Simulation summary

clean monoclinic ZrO₂(1̄11) surface, surface Zr atom (bonded to 6 O, and to Br of the adsorbate; 0.8 Å below the adsorbate-free surface's top heavy atom) beside reacted Br2 (split into Br (on Zr) and Br (on O and Zr)), coverage = 0.75/nm2; PBEsol ΔSCF on r²SCAN+rVV10 geometries (remark: its lab check passed, but had no case like this; other products may be lower; less sure for a transition metal in a compound); core-level Zr 3d5/2 binding-energy shift (relative to the substrate's own line): -0.09 eV